| Compound | Space group | Theory | Electron effective mass [m0] |
|---|---|---|---|
| NaLuP2O6 | R3 | r2SCAN+D3(BJ)-ATM | 1.21 |
| BaTa2O6 | C2/m | r2SCAN+D3(BJ)-ATM | 1.10 |
| ordered Mg0.2Zn0.8Se | I-4m2 | LDA | 0.11 |
| Ag2GeS2Te | Cmc2_1 | PBEsol | 0.06 |
| ordered Cs0.5Rb0.25K0.25I | Cmmm | r2SCAN+D4 | 0.36 |
| Cs2Rb4OTe2 | C2/m | r2SCAN+D3(BJ)-ATM | 0.32 |
| CsLiSe | P-6m2 | TASK | 0.40 |
| Na2AuCuSe2 | C2/m | PBEsol | 0.23 |